First-principles data

Mo2C [Pnnm], (011) surface, sites: 1; RPA, on RPBE's structures; RPA adsorption energy of H -0.53 eV
Mg2Be8C5 [I4/mmm, tetragonal]; r²SCAN; average volume per atom 7.7 A^3/atom
Ba3Sc2O6 [I4/mmm]; r²SCAN; bulk modulus B_0 102 GPa
VMn8Si2B9 [Cmcm, orthorhombic]; r²SCAN; density 6.17 g cm⁻³; E_hull (compound itself excluded from the hull) 30 meV atom⁻¹; cohesive energy 5.24 eV/atom; total density of states (TDOS) at E_F 0.26 per eV per atom
wolframite-type MnMoO4, (11-1) surface plane; r2SCAN+U; specific surface energy 0.69 J/m²
TaIr4Ge [Cm]; r²SCAN; shear elastic modulus 126 GPa; Young's modulus 330 GPa
NbFeSi2 [Pbam, orthorhombic], (100) surface plane; r²SCAN; specific surface energy 2.21 J/m²
LaPd3Si2 [P6/mmm, hexagonal]; r²SCAN; shear elastic modulus 44 GPa; Young's modulus 120 GPa
EuBi11O11(SO3)6F [P1]; r²SCAN; average volume per atom 14.4 A^3/atom
ThHfN2 [R-3m], neutral N vacancy; r²SCAN; net moment change per monovacancy (ΔM_vac) 0.00 μB
Rh4Ir2In3SbS4 [P2, monoclinic], start: HSE06; GW (G₀W₀@HSE06); computed bandgap energy 0.36 eV
Nb3Re [Fm-3m]; r²SCAN; average volume per atom 16.9 A^3/atom
Y3BiO7 [P-1]; r²SCAN; density 6.41 g cm⁻³; E_hull (compound itself excluded from the hull) -33 meV atom⁻¹; cohesive energy 6.14 eV/atom
Cs7SbTe2 [Immm, orthorhombic]; r2SCAN+rVV10; bulk modulus B_0 12 GPa
ThNbC2 [R-3m]; r²SCAN; magnetization M 0.00 μB per atom
Pt2BiSb3 [R-3, rhombohedral]; r²SCAN; density 11.29 g cm⁻³; E_hull (compound itself excluded from the hull) 19 meV atom⁻¹; cohesive energy 3.99 eV/atom; total density of states (TDOS) at E_F 0.14 per eV per atom